{"compound": "uncovered TiN(100) compared with amorphous SiO2 having an OH density of 4.1 nm⁻²", "system": "initial uptake of tricarbonyl(trimethylenemethane)ruthenium after the inhibitor (tert-butyl)(dimethylamino)dimethylsilane (100 Pa; a layer with a one-molecule gap in each cell wherever it stays), precursor pressure at the surface 10 Pa", "method": "transition-state theory on r²SCAN+rVV10 (no better than guessing on published processes)", "remark": "this method missed its lab check on sticking probabilities; first steps on ideal surfaces, not a film's selectivity; one patch of a glass that a learned potential made; the limits are for a further step that takes 1 s or no time; the reference surface relaxed to a lower form; the slab has a lower form; this approach missed its lab check on selectivity; uptake on SiO2 is rough", "lower bound on log₁₀(r_TiN(100)/r_SiO2) at 150 °C": 11.4, "lower bound on log₁₀(r_TiN(100)/r_SiO2) at 250 °C": 7.1, "upper limit of log10 of the uptake rate on TiN(100) over that on SiO2 at 150 °C": 13.8, "upper limit of log10 of the uptake rate on TiN(100) over that on SiO2 at 250 °C": 15.0}